At the optB88-vdW//r²SCAN+rVV10 level, the reaction C5H14NSi* + H2 → SiMe3(NMe2) + H* at a full inhibitor layer of (dimethylamino)trimethylsilane (bound by SiMe3(NMe2) → SiC5H14N* + ½ H2; 2.0 per nm²) on bare W(110) surface (1.48 nm² cell) (remark: r2SCAN+rVV10 missed its lab check on layers' densities and losses; the saddle may be that of another motion) shows an E_TS − E_IS, with the adsorbed state as initial state (IS) of 0.29 eV, a saddle-point energy relative to the isolated reactants of 0.22 eV and a greatest barrier out of a local minimum on the reaction path of 1.42 eV.